Computed values

MgZnCu (space group Imma), ε_[100] = +2.4%, uniaxial / LDA / a-axis length: 5.028 angstrom / lattice constant b: 4.950 angstrom / c-axis length: 6.853 angstrom / ρ: 5.967 g cm⁻³ / mean nearest-neighbour (NN) spacing: 2.580 angstrom / distance from magnesium to the closest atom in its first coordination shell: 2.823 angstrom
AlB2P2Sb (space group P3m1) / PBE / a-axis length: 3.618 angstrom / c-axis length: 9.010 angstrom / ρ: 3.777 g cm⁻³ / mean nearest-neighbour (NN) spacing: 2.136 angstrom / distance from phosphorus to the closest atom in its first coordination shell: 1.968 angstrom / first-shell P bond distance (max.): 2.390 angstrom
GeHf2O6 (space group C222), -1% (100) biaxial strain / PBE / a-axis length: 6.158 angstrom / lattice constant b: 10.09 angstrom / c-axis length: 6.504 angstrom / ρ: 4.320 g cm⁻³ / mean nearest-neighbour (NN) spacing: 1.849 angstrom / εzz (z normal to the (100) plane): 1.377 %
Na3As-type rubidium arsenide / PBE / a-axis length: 6.174 angstrom / c-axis length: 10.89 angstrom / ρ: 3.062 g cm⁻³ / mean nearest-neighbour (NN) spacing: 3.569 angstrom / distance from rubidium to the closest atom in its first coordination shell: 3.565 angstrom / first-shell Rb bond distance (max.): 4.025 angstrom; vs measured: a = 6.05 Å (Na3As type)
HfZr2N3 (space group P-3m1), -1% biaxial strain in the (0001) plane / PBE / a-axis length: 3.201 angstrom / c-axis length: 16.03 angstrom / ρ: 9.407 g cm⁻³ / mean nearest-neighbour (NN) spacing: 2.265 angstrom / distance from hafnium to the closest atom in its first coordination shell: 2.240 angstrom / first-shell Hf bond distance (max.): 2.247 angstrom
Ba2TiPbO6 (space group P4/mmm), at p = 7.5 GPa / PBE / a-axis length: 4.122 angstrom / c-axis length: 8.190 angstrom / ρ: 7.466 g cm⁻³ / mean nearest-neighbour (NN) spacing: 2.167 angstrom / distance from titanium to the closest atom in its first coordination shell: 1.903 angstrom / first-shell Ti bond distance (max.): 2.061 angstrom
MnFe2Co2 (space group Imm2), -2% uniaxial strain along [100] / PBEsol (remark: doubtful) / a-axis length: 2.385 angstrom / lattice constant b: 3.478 angstrom / c-axis length: 12.11 angstrom / ρ: 9.408 g cm⁻³ / mean nearest-neighbour (NN) spacing: 2.385 angstrom / distance from cobalt to the closest atom in its first coordination shell: 2.385 angstrom
pyrite-type ruthenium disulfide (space group Pa-3), pyrite-type starting structure / r2SCAN+D3(BJ) / a-axis length: 5.608 angstrom / ρ: 6.223 g cm⁻³ / mean nearest-neighbour (NN) spacing: 2.235 angstrom / shortest interatomic distance involving Ru: 2.350 angstrom; vs measured: a = 5.61 Å (laurite), density 6.14 g/cm³ (C2 type)